Simulation summary

r2SCAN meta-GGA predicts that HfTiIn4Al6 [I-42m] has a mass per unit volume of 5.938 g/cc, a mean NN distance of 2.798 Å, an a-axis length of 5.821 Å, a length of lattice vector c of 13.99 Å and a mean bond length between the In site and its 9 nearest neighbours of 2.971 Å.

r2SCAN meta-GGA predicts that Ti3RuZn2 [I4/mmm] (I4/mmm order with 67% unlike pairs) has a mass per unit volume of 6.930 g/cc, a mean NN distance of 2.681 Å, an a-axis length of 4.394 Å and a length of lattice vector c of 18.64 Å.

r2SCAN meta-GGA gives Pb2PtO2F2 [I4/mmm] a mass per unit volume of 10.20 g/cc, a mean NN distance of 2.327 Å, an a-axis length of 4.089 Å, a length of lattice vector c of 13.24 Å and a mean bond length between the Pb site and its 8 nearest neighbours of 2.633 Å.

DFT (PBEsol) predicts that hexagonal Fe1 Ni7 [P-6m2] has a mass per unit volume of 9.230 g/cc, a mean NN distance of 2.448 Å, an a-axis length of 4.918 Å, a length of lattice vector c of 4.008 Å and a mean bond length between the Fe site and its 12 nearest neighbours of 2.461 Å.

DFT (PBEsol) predicts that Hf2MnPt9 [I4/mmm] (remark: not the ground state) has a mass per unit volume of 19.42 g/cc, a mean NN distance of 2.781 Å, an a-axis length of 5.595 Å, a length of lattice vector c of 23.68 Å and a mean bond length between the Hf site and its 12 nearest neighbours of 2.798 Å.

r2SCAN meta-GGA predicts that tetragonal Ta5 V3 [P4/mmm] has a mass per unit volume of 13.43 g/cc, a mean NN distance of 2.731 Å, an a-axis length of 3.187 Å, a length of lattice vector c of 12.88 Å and a mean bond length between the Ta site and its 8 nearest neighbours of 2.791 Å.

DFT (PBEsol) gives triclinic O1 P2 S1 Ta2 [P-1] a mass per unit volume of 8.716 g/cc, a mean NN distance of 2.195 Å, an a-axis length of 4.615 Å, a cell length b of 5.866 Å, a length of lattice vector c of 6.915 Å and a mean bond length between the P site and its 4 nearest neighbours of 2.504 Å.

r2SCAN meta-GGA predicts that cubic Ga1 Ni1 Rh1 Zn1 [F-43m] (+1.2% biaxial strain in the (110) plane) has a mass per unit volume of 9.636 g/cc, a mean NN distance of 2.526 Å, a shortest Zn–X distance (X in the first shell) of 2.528 Å, a longest Zn bond length in the first coordination shell of 2.575 Å and an ε⊥ (normal to the (110) plane) of -1.228 %.

r2SCAN meta-GGA gives cubic Co5 Zr1 [F-43m] a mass per unit volume of 8.449 g/cc, a mean NN distance of 2.509 Å, an a-axis length of 6.719 Å and a mean bond length between the Zr site and its 16 nearest neighbours of 2.817 Å.

DFT (PBEsol) gives Mn3As [Pm-3n] a mass per unit volume of 8.855 g/cc, a mean NN distance of 2.306 Å, an a-axis length of 4.480 Å and a mean bond length between the Mn site and its 14 nearest neighbours of 2.603 Å.

DFT (PBEsol) predicts that Mg3Hg3Se5Te [P3m1] has a mass per unit volume of 5.802 g/cc, a mean NN distance of 2.624 Å, an a-axis length of 4.335 Å, a length of lattice vector c of 21.05 Å and a mean bond length between the Mg site and its 4 nearest neighbours of 2.617 Å.

r2SCAN meta-GGA predicts that hexagonal Ga3 Pd1 Sr2 [P6_3/mmc] has a mass per unit volume of 6.187 g/cc, a mean NN distance of 2.893 Å, an a-axis length of 5.853 Å, a length of lattice vector c of 8.882 Å and a d_min(Pd–any atom) of 2.721 Å.